First-principles data

Calculations on TlCuSe (space group P4/nmm) with r2SCAN+rVV10 yield a Cu–Se nearest-neighbor distance of 2.50 Å and a Tl–Se nearest-neighbor distance of 3.16 Å.
Calculations on rhombohedral BeS (space group R3m) with DFT-r2SCAN yield a Be–S nearest-neighbor distance of 2.11 Å.
Calculations on Na3In(PO4)2 (space group C2/m) with DFT-r2SCAN yield a P–O nearest-neighbor distance of 1.51 Å, an In–O nearest-neighbor distance of 2.14 Å and a Na–O nearest-neighbor distance of 2.26 Å.
With DFT-r2SCAN, we obtain for Sc2AsTe (space group P63/mmc) a Sc–As nearest-neighbor distance of 2.71 Å and a Sc–Te nearest-neighbor distance of 2.98 Å.
Calculations on monoclinic Tl2C2O4 (space group P21/c) with r2SCAN+rVV10 yield a C–O nearest-neighbor distance of 1.26 Å and a Tl–O nearest-neighbor distance of 2.67 Å.
With DFT-r2SCAN, we obtain for orthorhombic Cu2GeS3 (space group Cmc21) a Ge–S nearest-neighbor distance of 2.21 Å and a Cu–S nearest-neighbor distance of 2.28 Å.
With DFT-r2SCAN, we obtain for rhombohedral Mo3Te4 (space group R-3) a dNN(Mo–Mo) of 2.67 Å and a Mo–Te nearest-neighbor distance of 2.74 Å.
With DFT-r2SCAN, we obtain for orthorhombic Cu2BaSiS4 (space group I222) a Si–S nearest-neighbor distance of 2.14 Å, a Cu–S nearest-neighbor distance of 2.19 Å and a Ba–S nearest-neighbor distance of 3.27 Å.